Calculations on Tm$_{3}$CuO$_{6}$ (P-1, triclinic) with r²SCAN yield a ΔE(VB1–VB2) of 0.18 eV.
Calculations on TaNbRuPt (Pmmm, orthorhombic) with r²SCAN yield an imaginary part of the dielectric constant due to interband transitions at 0.5 eV of 69, an imaginary part of the dielectric constant due to interband transitions at 0.75 eV of 30, an imaginary part of the dielectric constant due to interband transitions at 1 eV of 16, an imaginary part of the dielectric constant due to interband transitions at 1.25 eV of 13, an imaginary part of the dielectric constant due to interband transitions at 1.5 eV of 17 and an imaginary part of the dielectric constant due to interband transitions at 2 eV of 27.
Calculations on Al(HPO$_{4}$)(H$_{2}$PO$_{4}$)·H$_{2}$O (P2$_{1}$/c, monoclinic) with r2SCAN+rVV10 yield a stiffness coefficient c$_{44}$ of 46.2 GPa, a stiffness coefficient c$_{55}$ of 27.5 GPa, a stiffness coefficient c$_{66}$ of 41.7 GPa, a stiffness coefficient c$_{15}$ of -9.4 GPa, a stiffness coefficient c$_{25}$ of -4.8 GPa and a stiffness coefficient c$_{35}$ of -18.3 GPa.
Calculations on C$_{8}$H$_{16}$MnN$_{8}$O$_{6}$ (P2$_{1}$/c, monoclinic) with r2SCAN+rVV10 yield an electron DOS mass m$_{de}$ of 5.1 m₀, an effective density of states at the conduction band edge at 300 K of 2.9e+20 per cm³, an energy difference from the first conduction band to the next with the same spin of 0.00 eV, an energy distance to the bottom of the conduction band of opposite spin of 0.00 eV, a density-of-states mass m$_{d}$* for holes of 14 m₀ and a valence band effective density of states N$_{v}$ at 300 K of 1.3e+21 per cm³.
Calculations on Au9In4 (P-43m) with r²SCAN yield an absorption cross section per particle volume (C$_{abs}$/V) for a small sphere immersed in water, 400 to 700 nm of 14 μm²/μm³ and an absorption cross section per particle volume (C$_{abs}$/V) for a small sphere immersed in water, 700 to 1350 nm of 2.2 μm²/μm³.
With r2SCAN+rVV10, we obtain for ZnAl$_{2}$Te$_{2}$Se$_{2}$ (C2, monoclinic) a bulk modulus B$_{0}$ of 42 GPa.
With r2SCAN+rVV10, we obtain for Ac3OsBr3 (P21/m) a nearest-neighbour bond length d(Ac–Os) of 2.75 Å and a nearest-neighbour bond length d(Ac–Br) of 3.15 Å.
With r²SCAN, we obtain for Ag6Ga5Al (C2/m) an absorption cross section per particle volume (C$_{abs}$/V) for a small sphere immersed in water, 400 to 700 nm of 7.6 μm²/μm³ and an absorption cross section per particle volume (C$_{abs}$/V) for a small sphere immersed in water, 700 to 1350 nm of 2.5 μm²/μm³.
With r2SCAN+U+rVV10, we obtain for Na$_{2}$VCl$_{5}$ (C2/m, monoclinic) a hole effective mass along the b axis of 40 m₀.
With r2SCAN+U, we obtain for Ba$_{2}$CoRhO$_{6}$ (I4/mmm, tetragonal) a 2p orbital population per O atom (occupied states) of 5.1 and a band center ε_2p − E$_{F}$ of occupied O states of -2.87 eV.
With r²SCAN, we obtain for MgZnGe (Pnma, orthorhombic) a nearest-neighbour bond length d(Zn–Ge) of 2.53 Å and a nearest-neighbour bond length d(Mg–Ge) of 2.72 Å.
With r2SCAN shifted to the HSE06 gap, we obtain for Sn21O6(OH)14Cl16 (R32) a long-wavelength index of refraction of 2.11, an ion-clamped dielectric constant of 4.44, a 589 nm refractive index of 2.20, an optical anisotropy Δn in the long-wavelength limit of 0.109, a birefringence at a wavelength of 589 nm of 0.133 and an Abbe value of 17.
Calculations on Rb2Mn2InCl7 (I4/mmm) with r2SCAN+U+rVV10 yield an electron DOS mass m$_{de}$ of 1.1 m₀, an effective density of states at the conduction band edge at 300 K of 3e+19 per cm³, an energy difference from the first conduction band to the next with the same spin of 0.08 eV, an effective mass of a hole (m*$_{h}$) of 2.3 m₀, a density-of-states mass m$_{d}$* for holes of 4.7 m₀ and a valence band effective density of states N$_{v}$ at 300 K of 2.6e+20 per cm³.
Calculations on Sr$_{2}$ZnRhO$_{6}$ (I4/m, tetragonal) with r²SCAN yield a volume per atom of 12.2 A^3/atom.
With r²SCAN, we obtain for Sc3Si5 (Fdd2) an average interband ε₂ between 800 and 2500 nm of 35.
With r2SCAN+rVV10 shifted to the HSE06 gap, we obtain for C$_{6}$H$_{6}$ClO$_{2}$PSn (P-1, triclinic) a refractive index at 589 nm in a direction 45° from the b axis of 1.77, a refractive index n for 589 nm light polarised at 42° to the c axis of 1.96 and a refractive index for 589 nm light polarised at an angle of 48° to the a-axis of 1.98.
Calculations on Pt$_{2}$Te$_{3}$ (R-3c, rhombohedral) with r2SCAN+rVV10 yield a computed E$_{g}$^SOC of 0.00 eV.
Calculations on Hf$_{3}$ZnO (Cmcm, orthorhombic) with r²SCAN yield an imaginary part of the dielectric constant due to interband transitions at 0.5 eV of 35, an imaginary part of the dielectric constant due to interband transitions at 0.75 eV of 24, an imaginary part of the dielectric constant due to interband transitions at 1 eV of 21, an imaginary part of the dielectric constant due to interband transitions at 1.25 eV of 21, an imaginary part of the dielectric constant due to interband transitions at 1.5 eV of 22 and an imaginary part of the dielectric constant due to interband transitions at 2 eV of 16.
Calculations on Sc$_{3}$Mg$_{2}$Al (P4/mmm, tetragonal) with r²SCAN yield an ω$_{p}$ of 3.04 eV, an RMS Fermi velocity of 3.59 ×10⁵ m/s, a ρλ of 20.7 ×10⁻¹⁶ Ω m², a plasma frequency along the direction where it is lowest of 2.75 eV, a max. plasma freq. of 3.17 eV and a resistivity × MFP along the best axis of 18.3 ×10⁻¹⁶ Ω m².
With r²SCAN, we obtain for ZnSb$_{2}$O(PO$_{4}$)$_{2}$ (P2$_{1}$2$_{1}$2$_{1}$, orthorhombic) an enthalpy of formation of -1.94 eV atom⁻¹.
Calculations on NaGe$_{3}$SbTe$_{5}$ (R3m, rhombohedral) with r2SCAN+rVV10 yield a volume per atom of 28.4 A^3/atom.
Calculations on cubic perovskite rubidium cobalt fluoride with r2SCAN+U shifted to the HSE06 gap yield a direct absorption edge (α = 10 μm⁻¹) of 7.30 eV, a direct optical absorption coefficient α at λ = 589 nm of 0.00 per μm and an ideal PCE at 0.5 μm absorber thickness (direct transitions only) of 0.0 %.
With r²SCAN, we obtain for Y$_{4}$Zn$_{3}$Ga (R-3m, rhombohedral) a stiffness coefficient c$_{11}$ of 130 GPa, a stiffness coefficient c$_{12}$ of 39.4 GPa, a stiffness coefficient c$_{13}$ of 31.2 GPa, a stiffness coefficient c$_{33}$ of 137 GPa, a stiffness coefficient c$_{44}$ of 36.7 GPa and a stiffness coefficient c$_{14}$ of -12.1 GPa.
With GW (G0W0 from r2SCAN), we obtain for MgAlO(PO$_{4}$) (P2$_{1}$/c, monoclinic) a computed band gap E$_{g}$ of 8.83 eV.